First-principles data

When Sc3CoRu3In (space group R-3m) is calculated with r²SCAN, the largest atomic moment is 1.48 μB, the magnetisation is 0.00 T, the size of the spin polarisation at Fermi level is 0.00 % and the lead of parallel spins over the best other order is -122 meV per magnetic atom.
When Ba4Zr(PO4)4 (space group R-3m) is calculated with r²SCAN, the formation energy is -3.08 eV/atom.
When Mg₂Ni₃Cd₃ (space group P4/mmm) (spin-orbit: if heavy) is calculated with isotropic Eliashberg theory in r²SCAN, the superconducting temperature by isotropic Eliashberg theory in r2SCAN, with any correction for spin-orbit coupling is 0.0 K.
We ran Boltzmann transport with scattering in proportion to the density of states (r²SCAN's bands fitted to HSE06's, with spin-orbit coupling) on La2BiO2 (space group Cmcm) (temperature: 300, bands: hse06, doping: 20) and found that its Seebeck coefficient with 10²⁰ electrons per cm³ at 300 K, with scattering in proportion to the density of states is 5 μV/K and its Seebeck coefficient with 10²⁰ holes per cm³ at 300 K, with scattering in proportion to the density of states is 97 μV/K.
When BaSr₂CaSnSeS₄ (space group P1) (start: r²SCAN) is calculated with GW (G0W0 from r²SCAN), the computed band gap is 2.74 eV.
We ran r²SCAN on Zr₂O (space group Imma) and found that its density is 6.84 g/cm³, its cohesive energy is 6.64 eV/atom and its states at Fermi level is 0.252 per eV per atom.
When the (11-1) surface of Pt3Si2 (space group P21/m) is calculated with r²SCAN, the work function is 5.15 eV.
When MnFeSi2 (space group P21) (double counting: fixed, bands: r2scan, kelvin: 600, wavelength: 5000) is calculated with r²SCAN+DMFT at 600 K with a fixed double counting, paramagnetic, from the conductivity under 0.5 eV, the plasma energy of the conductivity under 0.5 eV by DMFT is 2.70 eV.
We ran r²SCAN+rVV10 on Sr5Ta4O15 (space group P-3m1) and found that its magnetic moment is 0.00 μB/atom.
When Sr₂AgInAsPH₂ (space group Pmna) is calculated with r²SCAN, the computed band gap is 1.48 eV.
When Si₂C₅ (space group Pna2₁) is calculated with PBEsol, the bulk modulus is 17 GPa.
We ran r²SCAN+rVV10 on a (110)-oriented surface of Au₂Hg (space group Immm) and found that its surface energy is 0.88 J/m2.
When LiAl₂NbN₄ (space group P2/m) is calculated with r²SCAN, the volume is 9.1 Å³/atom.
When NaLuO2 (space group R-3m) (temperature: 300) is calculated with r²SCAN, the lattice thermal conductivity along c at 300 K by the Boltzmann equation in r2SCAN is 5.06 W/(m K).
We ran r²SCAN on MgAlIrS₄ (space group Imma) and found that its density is 4.73 g/cm³, its energy above competing phases is 7 meV/atom and its cohesive energy is 4.58 eV/atom.
We ran r²SCAN on MoAlB₄ (space group P6/mmm) and found that its bulk modulus is 244 GPa.
We ran G0W0 from r²SCAN (with r²SCAN's spin-orbit coupling added) on Pt2SiS2 (space group Pbcn) and found that its computed least direct gap by G0W0 with spin-orbit coupling is 0.90 eV and its computed excess of the least direct gap over the band gap by G0W0 with spin-orbit coupling is 0.37 eV.
We ran r²SCAN on Ta₂HgC (space group P6₃/mmc) and found that its magnetic moment is 0.00 μB/atom.
We ran r²SCAN on SmTm₉Bi₂Pt₂Sn₇Ge₂SiO₄₂ (space group C2/m) (temperature: 300) and found that its mean lattice thermal conductivity with one isotope of each element at 300 K by the Boltzmann equation in r2SCAN is 2.07 W/(m K), its share of the heat-carrying phonons' scattering that is by four-phonon collisions at 300 K by the Boltzmann equation in r2SCAN is 11.7 % and its free path beyond which half of the heat is carried at 300 K by the Boltzmann equation in r2SCAN is 43.4 nm.
We ran r²SCAN on Hg2VO3 (space group C2/m) and found that its bulk modulus is 38 GPa.
When W2RhPt3 (space group Pmm2) is calculated with r²SCAN, the formation energy is -0.34 eV/atom.
We ran HSEsol, of the electrons alone, at long wavelengths on CdAlSiAs₃ (space group C222₁) and found that its birefringence is 0.014 and its refractive index is 3.139.
We ran r²SCAN+rVV10 on BiSb₂Te (space group R3m) and found that its density is 7.75 g/cm³, its energy above competing phases is 116 meV/atom, its cohesive energy is 2.66 eV/atom and its states at Fermi level is 0.67 per eV per atom.
When zinc metaborate (space group I4̄) is calculated with r²SCAN, the mean linear thermal expansion at 300 K in the full quasi-harmonic approximation by r2SCAN is 4.0 10⁻⁶/K, the share of the positive part of the expansion at 300 K that modes with a negative Grüneisen parameter cancel, by r2SCAN is 2 % and the ratio of the lattice thermal conductivity to the linear expansion at 300 K in r2SCAN is 7.17 MW/m.
We ran r²SCAN on Cs₉Pt₃In₅ (space group P6̄m2) (wavelength: 633, thickness: 10) and found that its contrast of the reflectance between polarisations at 633 nm is 5 points, its mean absorption of a small sphere in water from 400 to 700 nm is 38.4 μm² per μm³, its mean absorption of a small sphere in water from 700 to 1350 nm is 18.3 μm² per μm³ and its mean ε2 of the transitions between bands from 800 to 2500 nm is 5.4.
When KAlTi7O16 (space group Pm) is calculated with B3LYP, the density is 2.79 g/cm³ and the energy above competing phases is 48 meV/atom.
We ran r²SCANh on TlCuO (space group Pnma) and found that its computed band gap is 1.48 eV.
When SrV₁₀O₁₅ (space group Cmce) is calculated with r²SCAN+U, the shear modulus is 85 GPa and the Young's modulus is 219 GPa.
When In₆MoO₁₂ (space group R3̄) is calculated with TASK, the computed excess of the least direct gap over the band gap in TASK is 0.03 eV.
When NaFeAlH6 (space group P42/mmc) is calculated with HSE06, the computed least direct gap is 2.96 eV.
We ran r²SCAN+rVV10 on wurtzite mercury telluride (space group P6₃mc) and found that its density is 7.84 g/cm³, its energy above competing phases is 8 meV/atom, its cohesive energy is 1.78 eV/atom and its states at Fermi level is 0.00 per eV per atom. Experimentally, HgTe (F-43m) has a density of 8.08 g/cm³ (single crystal, 298 K) and a cohesive energy of 295 kJ/mol (heats of formation).
When ordered Mg₀.₅Cd₀.₅Sb₂ (space group F222) (temperature: 300) is calculated with r²SCAN+rVV10, the lattice thermal conductivity along c at 300 K by the Boltzmann equation in r2SCAN is 2.91 W/(m K).